{"compound": "monoclinic Se5Te", "space_group": "C2", "system": "-1.5% (010) biaxial strain", "method": "DFT-LDA", "theoretical direct band gap [eV]": 0.353}
{"compound": "hexagonal SiSn", "space_group": "P63mc", "system": "under an applied pressure of 2 GPa", "method": "HSE06@PBE", "theoretical energy gap [eV]": 1.00}
{"compound": "trigonal Al2O6PbZr", "space_group": "P-3m1", "method": "SevenNet-l3i5 (machine-learned potential)", "K0 [GPa]": 143}
{"compound": "rhombohedral Mg2O6SiTi", "space_group": "R3", "system": "-1.6% (10-10) biaxial strain", "method": "DFT-LDA", "electron effective mass [mₑ]": 2.10}
{"compound": "β-Co", "method": "LDA (VWN)", "net magnetization [μB per atom]": 1.55, "experiment": "saturation moment per atom = 1.739 μB (fcc)"}
{"compound": "trigonal GeSi2", "space_group": "P-3m1", "system": "+3.6% (0001) biaxial strain", "method": "GGA-PBEsol", "mean atomic volume [Å3/atom]": 22.1}
{"compound": "NaLaTi2O6", "space_group": "P4/mmm", "method": "HSE06 hybrid DFT", "theoretical direct band gap [eV]": 3.572}
{"compound": "monoclinic Co2FeMn", "space_group": "C2/m", "method": "GGA-PBEsol", "mean density of states in a window of roughly ±0.2 eV centred on EF [states/eV per atom]": 1.216, "⟨vF⟩ [10⁵ m/s]": 2.555, "spin polarisation of the electronic states near the Fermi level [%]": -1.61, "highest spin moment of any atom [μ_B]": 2.380}
{"compound": "rhombohedral BiSbSe3", "space_group": "R3m", "method": "PET-OMat-S+D3(BJ) (machine-learned potential)", "mean atomic volume [Å3/atom]": 27.4}
{"compound": "orthorhombic CoFe2Ni2Pt3", "space_group": "Pmm2", "method": "GGA-PBE", "lattice constant a [Å]": 3.702, "unit-cell edge length b [Å]": 3.781, "c lattice constant [Å]": 7.499, "volumetric mass density [g/cc]": 13.82, "average nearest-neighbor distance ⟨dNN⟩ [Å]": 2.597, "shortest Fe–neighbor distance in the first coordination shell [Å]": 2.579}
{"compound": "rhombohedral BrClLi2", "space_group": "R-3m", "system": "shear strain of +1.5% between the [1-100] and [0001] directions", "method": "GGA-PBE", "energy difference ΔE with respect to the unstrained lattice [meV atom⁻¹]": 0.210, "shear stress σs [GPa]": 0.240}
{"compound": "MgCdZn2Te4", "space_group": "Pm", "method": "HSE06@PBE", "theoretical direct band gap [eV]": 1.919}
{"compound": "rhombohedral AlGaIn2O6", "space_group": "R3", "method": "MACE-MPA-0 (machine-learned potential)", "remark": "without LO-TO splitting", "highest-frequency Γ mode without LO–TO splitting [cm-1]": 629}
{"compound": "trigonal KNaO4Se", "space_group": "P-3m1", "method": "GGA-PBEsol", "mean atomic volume [Å3/atom]": 15.2}
{"compound": "cubic CoCuGaNi", "space_group": "F-43m", "method": "MACE-MPA-0 (machine-learned potential)", "remark": "without LO-TO splitting", "highest-frequency Γ mode without LO–TO splitting [cm-1]": 215}
{"compound": "tetragonal MnVZn6", "space_group": "P4/mmm", "system": "-2.4% (001) biaxial strain", "method": "AM05", "remark": "doubtful", "mean density of states in a window of roughly ±0.2 eV centred on EF [states/eV per atom]": 0.427, "spin polarisation of the electronic states near the Fermi level [%]": 3.99, "highest spin moment of any atom [μ_B]": 2.323}
{"compound": "rhombohedral CdInO4Sc", "space_group": "R3m", "method": "SevenNet-l3i5 (machine-learned potential)", "C44 [GPa]": 30.25, "isotropic Poisson ratio (VRH)": 0.370, "longitudinal acoustic velocity (polycrystalline average) [km/s]": 5.689, "transverse elastic wave velocity in the polycrystal [km/s]": 2.582, "elastic Debye temperature θD [K]": 357.7}
{"compound": "tetragonal In4La3Sc", "space_group": "I4mm", "method": "GGA-PBEsol", "total density of states (TDOS) at EF [states/eV per atom]": 1.043}
{"compound": "rhombohedral B2CdHfO6", "space_group": "R-3", "method": "GGA-PBE", "harmonic average of the effective mass of holes over crystal directions [mₑ]": 1.181}
{"compound": "L12 Pd3Sc", "space_group": "Pm-3m", "method": "DFT-LDA", "C44 [GPa]": 105.1, "isotropic Poisson ratio (VRH)": 0.319, "longitudinal acoustic velocity (polycrystalline average) [km/s]": 5.365, "transverse elastic wave velocity in the polycrystal [km/s]": 2.764, "elastic Debye temperature θD [K]": 374.7}
{"compound": "orthorhombic CdZn3", "space_group": "Pmm2", "system": "under uniaxial strain of +0.8% in the [010] direction", "method": "GGA-PBE", "mean density of states in a window of roughly ±0.2 eV centred on EF [states/eV per atom]": 0.274, "⟨vF⟩ [10⁵ m/s]": 10.96, "energy difference ΔE with respect to the unstrained lattice [meV atom⁻¹]": 0.258, "uniaxial stress (tension positive) [GPa]": 0.833}
{"compound": "hcp Cu", "space_group": "P63/mmc", "method": "GGA-PBEsol", "remark": "without LO-TO splitting", "highest-frequency Γ mode without LO–TO splitting [cm-1]": 256}
{"compound": "rhombohedral C2CuLaO6", "space_group": "R-3", "method": "r2SCAN meta-GGA", "remark": "doubtful", "harmonic average of the effective mass of holes over crystal directions [mₑ]": 4.667}
{"compound": "monoclinic MnNi3O4", "space_group": "P2/m", "method": "GGA-PBEsol", "shortest O–neighbor distance in the first coordination shell [Å]": 2.073, "maximum distance from O to its first-shell neighbors [Å]": 2.106}